Formula	Case	Functional	Remark	log k (base 10, k in s⁻¹) for the surface reaction from the adsorbed state at 250 °C
OH- and H-passivated Si(100)-(2×1) with one of each on every dimer and the OH groups lined up on a single side of the row	reaction BuSH → SBu* + H* (by S-H scission, opening one of the surface's Si-Si bonds; BuSH = butanethiol), in-plane cell area 1.18 nm², pressure of the gas 10 Pa	transition-state theory on rev-vdW-DF2//r2SCAN+rVV10	this method missed its lab check on sticking probabilities; with estimated vibrations	-2.7
amorphous HfO2 with 6.7 OH per nm²	reaction HfCl4 → HfCl3* + Cl* at a full inhibitor layer of trimethoxy(phenyl)silane (bound by SiPh(OMe)3 + H* → SiC8H11O2* + CH4O; 2.5 per nm²), 1.19 nm² cell, gas at 10 Pa	transition-state theory on optB88-vdW//r2SCAN+rVV10	not checked against measurements; an unconfirmed saddle; one patch of a glass that a learned potential made; with estimated vibrations	-6.4